{"formula": "Ag4 In1 La1", "sg": "Cmmm, #65", "xc": "PET-OMat-S (machine-learned potential)", "softest optical mode frequency at q = 0 (negative if unstable) [cm-1]": 24.53}
{"formula": "ordered Zr0.5Ti0.5PtSi", "sg": "P-4m2, #115", "xc": "N12", "softest optical mode frequency at q = 0 (negative if unstable) [cm-1]": 100.6}